Mn2V4O9 (C2/c) | r²SCAN+U | on-site magnetic moment m_Mn: 4.00 μB
AgCe3Li4Se8 (R-3m, #166) | r²SCAN | on-site magnetic moment m_Ce: 0.49 μB
MnFe3P4O16 (Pmn21, #31) | r²SCAN+U | on-site magnetic moment m_Mn: -3.29 μB
Ti3SBr4Cl3 (P3, #143) | r²SCAN+U+rVV10 | on-site magnetic moment m_Ti: 0.82 μB
ScFe2Si2 (I4/mmm) | r²SCAN | on-site magnetic moment m_Sc: 0.04 μB | on-site magnetic moment m_Fe: 2.50 μB | on-site magnetic moment m_Si: -0.05 μB
Sc4Si2C (C2/m) | r²SCAN | on-site magnetic moment m_C: -0.05 μB
GaGd2Ge (Amm2, #38) | r²SCAN | on-site magnetic moment m_Ga: -0.04 μB | on-site magnetic moment m_Ge: -0.07 μB
MoNi3Rh3 (P63/m) | r²SCAN | on-site magnetic moment m_Mo: -0.15 μB | on-site magnetic moment m_Ni: 0.73 μB | on-site magnetic moment m_Rh: 0.25 μB
Co8NbHf2Sc (R3m, #160) | r²SCAN | on-site magnetic moment m_Sc: -0.29 μB | on-site magnetic moment m_Nb: -0.30 μB
Ni5Ce (P6/mmm, #191) | r²SCAN | on-site magnetic moment m_Ce: -0.47 μB
VPu3K3S8 (R-3m, #166) | r²SCAN+rVV10 | on-site magnetic moment m_Pu: 4.51 μB | on-site magnetic moment m_V: 1.82 μB
TlPb2NpBr8 (P2/m) | r²SCAN+U | on-site magnetic moment m_Np: 3.78 μB
UTl2RbBr6 (R3, #146) | r²SCAN+U | on-site magnetic moment m_U: 2.79 μB
VTiFrF6 (Imma, #74) | r²SCAN+U | on-site magnetic moment m_Ti: 0.75 μB | on-site magnetic moment m_V: 2.24 μB
EuN2H14B2 (Pbcn, #60) | r²SCAN+rVV10 | on-site magnetic moment m_Eu: 6.74 μB
Ru2NbHf (Pmma, #51) | r²SCAN | on-site magnetic moment m_Nb: 0.05 μB